Simulation summary

| Compound | Space group | Functional | Result | experiment |
|---|---|---|---|---|
| Si2O3(OH)2 | Cmc21 | r2SCAN+rVV10 | density 2.08 g/cm³; energy above competing phases 44 meV/atom; cohesive energy 5.52 eV/atom | Si2O3(OH)2 (monoclinic, P2/c): density = 2060 kg/m³ |
| LiCaZr2F11 | P1 | r2SCAN meta-GGA | volume 14.3 Å³/atom | - |
| CuGa2Se3Cl | Cm, No. 8 | r2SCAN meta-GGA | electronic permittivity by r2SCAN 6.53 | - |
| HgMo6S8 Chevrel phase | - | r2SCAN meta-GGA | formation energy -0.74 eV/atom | - |
| rubidium trichlorostannate (RbSnCl3) | R3m, No. 160 | r2SCAN meta-GGA | density 2.92 g/cm³; energy above competing phases 58 meV/atom; cohesive energy 3.15 eV/atom | - |
| RbNaMnI4 | I-4, No. 82 | r2SCAN+U | density 3.61 g/cm³; energy above competing phases 25 meV/atom | - |
| CsLi3Mn4Sb4 | I4mm, No. 107 | r2SCAN+rVV10 | net magnetic moment 0.00 μB/atom | - |
| WIrBeB3 | Pmc2_1, No. 26 | r2SCAN meta-GGA | net magnetic moment 0.00 μB/atom | - |